Calculated properties

At the DFT (r2SCAN) level, an O atom (bonded to 2 Ga and 2 Zn at 1.85 to 2.17 Å) in amorphous gallium zinc oxide with an atomic Ga:Zn ratio of 1:2 (sample 2, generated by quenching, no defect introduced) (remark: such values missed their lab check; a learned potential made the glass) shows a quadrupole coupling C_Q of ¹⁷O of -2.75 MHz and a field-gradient asymmetry η of 0.69.
At the RPBE level, substitutional N (N_Si) in the off-centre configuration in Ta$_{2}$Si (space group I4/mcm, #140) (remark: not checked against measurements) shows a formation energy relative to that of N's most stable site (extreme Ta-rich limit, where a native defect costs no energy) of 0.00 eV, a formation energy relative to that of N's most stable site (extreme Si-rich limit, where a native defect costs no energy) of 3.33 eV and a formation energy relative to that of N's most stable site (chemical potentials midway between their two extremes) of 1.43 eV.
At the DFT (r2SCAN) level, an extra Rh atom in amorphous Ta2N (relaxed from the largest voids, mean over sites) (remark: this method missed its lab check; a learned potential made the glass; other atoms move most in some hops; single hops understate the barrier to diffusion) shows a barrier of the easiest single hop of 1.67 eV and a solution energy at the easiest hop's saddle (against bulk Rh) of 0.91 eV.
According to HSE06 on r2SCAN+rVV10 geometries, Ga-doped m-Hf$_{0.5}$Zr$_{0.5}$O$_{2}$ (P21/c), 6.25 cat% Ga, with 1.56% compensating O vacancies (+2% biaxial strain relative to the polar phase's (001) plane, lowest-energy orientation for this phase, one Hf$_{15}$Zr$_{15}$Ga$_{2}$O$_{63}$ SQS cell) (remark: not checked against measurements) has a calculated band gap (counting any defect levels) of 5.37 eV.
According to harmonic transition-state theory on rev-vdW-DF2, the dissociation of adsorbed NH$_{3}$ to adsorbed NH$_{2}$ and H on Rh(111) with 1.9 preadsorbed acetylacetonate ligands per nm² (1.57 nm² cell, acac: acetylacetonate) (remark: this method missed its lab check on clean surfaces' barriers) has a log10 of the forward rate constant in s⁻¹ (200 °C) of -0.1, a log10 of the forward rate constant in s⁻¹ (300 °C) of 2.3, a log10 of the forward rate constant in s⁻¹ (400 °C) of 3.9 and a log10 of the backward rate constant in s⁻¹ (300 °C, per site at unit coverages) of 4.4.
At the r2SCAN + T-matrix and Boltzmann transport level, a carbon-on-arsenic substitution in zinc-blende GaAs (q = -1, defect density 1×10²⁰ cm⁻³, without phonon-carrier scattering) (remark: this method missed its lab check on dopants that give free carriers; the defect's scattering is probably a little low) shows a mean phonon-defect scattering rate (0.5 THz) of 0.012 ns⁻¹, a mean phonon-defect scattering rate (1 THz) of 0.24 ns⁻¹, a mean phonon-defect scattering rate (1.5 THz) of 1.9 ns⁻¹, a mean phonon-defect scattering rate (2 THz) of 14 ns⁻¹, a mean phonon-defect scattering rate (3 THz) of 77 ns⁻¹ and a mean phonon-defect scattering rate (4 THz) of 72 ns⁻¹.
According to ωB97M(2)//PBE0-D3(BJ), the gas-phase reaction Ru(C6H6)(tmm) → Ru(C6H6) + tmm (tmm: trimethylenemethane) (remark: not checked against measurements; far from the other functionals; a species has a lower, rearranged form) has a reaction enthalpy at 298 K of 547.7 kJ/mol.
At the r2SCAN+rVV10 level, a gain peak (mostly the rock of CH3 bonded to N; the higher in wavenumber of 2 such) in the infrared difference spectrum (after less before, reacting groups only, field normal to the surface, 20 cm-1 line width) of the step Si-H* + Hf(NMe2)4 → Si-Hf(NMe2)3* + HNMe2 on Si$_{0.5}$Ge$_{0.5}$(100)-(2×1):H (one H bonded to each dimer atom) (cell covering 1.2 square nanometres) (remark: one random arrangement of the alloy; the product may have lower forms) shows a harmonic wavenumber of 1286 cm-1.
At the ωB97M-V/SMD//B3LYP-D4 level, the reaction of SiH$_{2}$(NH$_{2}$)-NHSiH$_{3}$ (H-rich nitride or polysilazane model cluster) with liquid water to break the Si–N bond (associative mechanism, in pure water, 3 extra water molecules treated explicitly) (remark: this method missed its lab check) shows an electronic energy of the reactant complex relative to the separated reactants of -33.1 kJ/mol, an electronic energy of the first transition state relative to the separated reactants (Si-O forms) of 32.5 kJ/mol, an electronic energy of the first intermediate relative to the separated reactants (adduct) of -69.8 kJ/mol, an electronic energy of the second transition state relative to the separated reactants (H transfer) of -19.6 kJ/mol, an electronic energy of the second intermediate relative to the separated reactants (adduct) of -31.3 kJ/mol and an electronic energy of the third transition state relative to the separated reactants (H transfer) of -29.5 kJ/mol.
According to RPBE//r2SCAN+rVV10, the reaction S (adatom) + Ge (top layer) → S (top layer) + Ge (adatom) (an adatom's exchange into the top layer) on clean Si(001)-(2×1) surface with Ge as the topmost atomic layer (cell cross-section 2.36 nm² parallel to the surface) (remark: not checked against measurements; a spin crossing wasn't calculated; its electronic state is in doubt) has an activation barrier of 0.93 eV and a reverse barrier of 1.44 eV.
At the RPBE level, an oxygen interstitial in alpha-Ti (at the global minimum of its migration energy profile) (remark: the same calculation in PBEsol missed its lab check) shows a relaxation volume of 3.7 Å³.
At the DFT (r2SCAN) level, an In atom (bonded to 6 O at 2.13 to 2.58 Å) in amorphous indium gallium oxide with an atomic In:Ga ratio of 1:1 (sample 2, generated by quenching, no defect introduced) (remark: such values missed their lab check, which had only other elements; a learned potential made the glass) shows a quadrupole coupling C_Q of ¹¹⁵In of -172 MHz and a field-gradient asymmetry η of 0.43.
At the PBEsol on HSE06 geometries level, a lithium-on-indium substitution in bixbyite In$_{2}$O$_{3}$ (space group Ia$\bar{3}$, #206) (charge -1, spin 1/2, on the In site with 6 O at a mean 2.19 Å, about C1 symmetry, nucleus: Li with 3 O at 1.92 to 2.33 Å, part of the defect, 2.78 Å from the atom with the most spin) (remark: this charge is never the stable one) shows an isotropic ⁷Li hyperfine coupling a of -1.17 MHz, an axial ⁷Li hyperfine coupling b (A∥ = a + 2b) of 0.82 MHz, a quadrupole coupling eQVzz/h of ⁷Li of -0.15 MHz and a net spin on the atom (in its Voronoi cell) of -0.001 electrons.
According to B2GP-PLYP-D3(BJ)//ωB97X-D3(BJ), gaseous MoCp2⁺ (quartet, cation of: bis(cyclopentadienyl)molybdenum) (remark: the doublet is spin-contaminated, so the true gap may differ much) has an electronic energy of the doublet relative to the quartet of 0.54 eV.
At the LAK ΔSCF on r2SCAN geometries level, a Zn atom (neighbours O at 1.87, 2.01, 2.03 and 2.12 Å; nearest metal Zn at 2.83 Å; 2.14 Å from the defect) at an O vacancy (charge +2; the missing O was bonded to 2 In and 1 Zn; nearest metals Zn at 2.1 Å, In at 2.4 Å, In at 2.4 Å, Zn at 3.0 Å and In at 3.3 Å) in amorphous In-Ga-Zn oxide (In:Ga:Zn = 5:1:6) (remark: not checked against measurements; a learned potential made the glass; includes a lasting rearrangement of the glass; without the cell's charged background, about 0.2 eV higher per unit of positive charge) shows a core-level Zn 2p binding-energy shift (relative to its element's mean in the defect-free film) of 0.29 eV.
According to CCSD(T)//ωB97X-D3(BJ), the gas-phase ion-pair formation e⁻ + SH → S⁺ + H⁻ + e⁻ (remark: not checked against measurements) has a thermochemical threshold energy at 0 K of 13.11 eV.
At the PBEsol on r2SCAN+rVV10 geometries level, a (11$\bar{2}$0)-cut slab of B4 (wurtzite, P63mc) AlN with 10 cationic layers and vacuum on both sides (1 H$_{2}$O adsorbed on each surface per 27 Å² cell) (remark: the same calculation in r2SCAN+rVV10 missed its lab check) shows a surface energy (mean of both faces, relative to the crystal and free H2O at 0 K) of 0.82 J/m2 and an energy change from the bare film (per H2O taken up, negative if favorable) of -2.706 eV.
At the PBE0-D3(BJ)//ωB97X-D3(BJ) level, the gas-phase dissociative ionization e⁻ + CdMe → Cd + CH3⁺ + 2 e⁻ (remark: not checked against measurements) shows a thermochemical threshold energy at 0 K of 10.45 eV.
According to LAK on r2SCAN geometries, the 3C polytype of SiC (F-43m) in which antimony substitutes for 1.56% of the carbon atoms (7.6×10²⁰ dopants per cm³) (periodically repeated neutral dopants, lattice constants fixed at the undoped r2SCAN values, no SOC) (remark: not checked against measurements) has a shift on doping of the lowest level into which the conduction band edge splits of -0.371 eV, a spectral weight of the lowest level into which the conduction band edge splits of 31 %, a shift on doping of the second-lowest level into which the conduction band edge splits of 0.016 eV and a spectral weight of the second-lowest level into which the conduction band edge splits of 66 %.
At the HSE06 on r2SCAN geometries level, the (111) coherent twin boundary in BAs (space group F$\bar{4}$3m, #216) (ortho-twin) shows a step in an electron's potential energy across the fault (going towards the cation face) of -0.031 eV.
At the PBEsol ΔSCF on r2SCAN+rVV10 geometries level, a Cl atom (bonded to 3 Cu of the surface; one of 2 alike) of reacted CCl4 (split into CCl2 (on Cu) and 2 × Cl (on Cu)) on clean (111) surface of copper (areal coverage of 1.14 per square nanometer) (remark: its lab check passed, but had no case like this; other products may be lower) shows a core-level Cl 2p3/2 binding energy (from the Fermi level, calibrated to one measured line) of 198.39 eV.
At the DFT (r2SCAN) level, N on O's site in amorphous InGaZnO4 (at an O site originally bonded to Ga at 1.89 Å, Zn at 2.07 Å, In at 2.13 Å, Zn at 2.15 Å) (remark: a learned potential made the glass; not checked against measurements, and a related check on crystals missed; one site in one model) shows a reaction energy of filling the O vacancy (negative if favourable) (from ½N2, charge 0 when empty and -1 when filled, Fermi level at the conduction band minimum) of 0.65 eV and a reaction energy of filling the O vacancy (negative if favourable) (from ½N2, charge +2 when empty and -1 when filled, Fermi level at the conduction band minimum) of 1.49 eV.
According to r2SCAN+rVV10, an N atom (bonded to 2 C) of gaseous methyl isocyanide (CNMe) (in the isolated-molecule limit) has a shortest bond length N-C of 1.17 Å and a longest bond length N-C of 1.41 Å.
At the HSE06 on r2SCAN+rVV10 geometries level, a free-standing (010) film of 6 cation layers cut from polar orthorhombic (Pca21) Hf0.5Zr0.5O2 (polar axis c, Hf and Zr in alternate planes, with 3 H2O taken up on each face per 27 Å² cell) (remark: not checked against measurements; some molecules are loosely bound and turn easily; sensitive to the arrangement of H; the k-mesh can miss a band edge) shows an electron affinity (from the bulk band edge, mean of both faces) of 1.42 eV.
At the transition-state theory on r2SCAN+rVV10 level, the reaction Si-O + H2O → Si-OH + H-O of one molecule with one Si-O bond in Al$_{2}$SiO$_{5}$ glass (scission of one typical 1.66 Å bond, first shell of attacked Si: 4 O, of departing O: 1 Si + 2 Al, O-centered angles involving this bond 106° and 116°) (remark: not checked against measurements; a learned potential made the glass; other bonds change too; may be several orders of magnitude too high; the search is unsure in glasses with a metal; the highest of 2 saddles; rough, as the saddle's unstable mode wasn't resolved; the attacked bond doesn't fully break; a higher saddle may lie on the way; no tunnelling or back reaction) shows a log10 of the rate per bond in s⁻¹ (in equilibrium with the gas at 1 bar, 25 °C) of -22.5.
At the rev-vdW-DF2 level, PF$_{3}$/t-MoSi$_{2}$(112) (Si-terminated) shows a zero-point energy change on adsorption of 0.05 eV, a net Bader charge on the adsorbate of -0.28 e, a work function change on adsorption (one adsorbate per 1.24 nm²) of 0.20 eV and a highest harmonic wavenumber of the adsorbate of 802 cm-1.
According to one-shot HSE06 on r2SCAN+rVV10 orbitals and geometries, a freestanding anatase (I41/amd) TiO$_{2}$ (101) slab with 4 cation layers ((2×1) surface cell of 39 Å², 4 H$_{2}$O adsorbed per side) (remark: not checked against measurements; some molecules are loosely bound and turn easily; sensitive to the arrangement of H; one-shot gaps come out too wide in this compound; the k-mesh can miss a band edge) has an electron affinity (from the bulk band edge, mean of both faces) of 4.25 eV.
At the HSE06 on r2SCAN geometries level, an O atom (bonded to 2 In and 2 Zn; to 2 In and 1 Zn without the defect; 3.15 Å from the defect) at an O vacancy holding one H (charge -1; as H on metal; the missing O was bonded to 2 In and 2 Zn; nearest metals In at 1.7 Å, Zn at 1.9 Å, Zn at 2.0 Å, Zn at 2.6 Å and Zn at 3.3 Å) in a-In–Ga–Zn–O with cation ratio In:Ga:Zn = 1:1:2 (remark: such values missed their lab check; a learned potential made the glass; it may ionize in a larger cell; metals trap two of the electrons, and in HSE06 such forms are almost never as stable as charge +1; includes a lasting rearrangement of the glass) shows a quadrupole coupling C_Q of ¹⁷O of -3.27 MHz.
At the r2SCAN+rVV10 level, the reaction Mg-O + H2O → Mg-OH + H-O of one molecule with one Mg-O bond in MgAl$_{2}$O$_{4}$ glass (for cleavage of one typical Mg–O bond of length 2.08 Å, Mg center bound to 5 O, departing O bound to 1 Al and 3 Mg, angles at O of 89°, 109° and 128° to the bond) (remark: this method missed its lab check on reaction energies; a learned potential made the glass; other bonds change too; the search is unsure in glasses with a metal) shows a reaction energy (from the free gas and the empty glass, negative if favourable) of 0.69 eV.
According to r2SCAN+rVV10, wz-GaN:Zn,Zr with 12.5% Zn and 12.5% Zr as percentages of all cation sites (zero pressure, single Ga$_{36}$Zn$_{6}$Zr$_{6}$N$_{48}$ SQS realization, uniform (no nucleation or domain walls) switching through the layered hexagonal structure) has a volume per cation site (at the transition state) of 23.19 Å³, a c/a ratio (at the transition state) of 1.402 and a calculated band gap (at the transition state) of 1.34 eV.
At the harmonic transition-state theory on r2SCAN+rVV10//rev-vdW-DF2 level, the reaction WH2(cyclo[CCHCHCHCH])(Cp)* → WH2(Cp)* + cyclo[CCHCHCHCH]* on W(110) (remark: the same calculation in rev-vdW-DF2 missed its lab check on barriers) shows a log10 of the forward rate constant in s⁻¹ (200 °C) of 1.4, a log10 of the forward rate constant in s⁻¹ (300 °C) of 3.5, a log10 of the forward rate constant in s⁻¹ (400 °C) of 5.0 and a log10 of the backward rate constant in s⁻¹ (300 °C, per site at unit coverages) of 2.6.
At the r2SCAN-D4//ωB97X-D3(BJ) level, gas-phase POF fragmenting into PF and atomic oxygen (remark: not checked against measurements) shows a bond dissociation energy at 0 K of 6.91 eV.